According to r2SCAN meta-GGA, Nb3MnFe8 (R3m) has a bulk modulus B_0 of 171 GPa.

At the r2SCAN meta-GGA level, PbSb2O6 (P-31m) shows a bulk modulus B_0 of 106 GPa.

At the r2SCAN meta-GGA level, Sr5Al5Si (P-6m2) shows a bulk modulus B_0 of 40 GPa.

At the r²SCAN+rVV10 level, Ba7Bi2SbO2 (I4/mmm) shows a bulk modulus B_0 of 38 GPa.

According to r²SCAN+U, MnGeTeO6 (P-31c) has a bulk modulus B_0 of 140 GPa.

At the r2SCAN meta-GGA level, EuPdZn (Pnma) shows a bulk modulus B_0 of 69 GPa.

At the r²SCAN+rVV10 level, Sr2PdCu (R3m) shows a bulk modulus B_0 of 28 GPa.

At the r2SCAN meta-GGA level, Zr2Ti (Cmcm) shows a bulk modulus B_0 of 100 GPa.